Computed values

At the PBEsol level, CuAgCdSiSe2Te2 (space group P1, #1) shows a formation energy per atom of -0.22 eV per atom. According to PBEsol, ZrP (space group P63/mmc) has a lowest optical phonon frequency at Γ (imaginary shown as negative) of 158.4 cm⁻¹.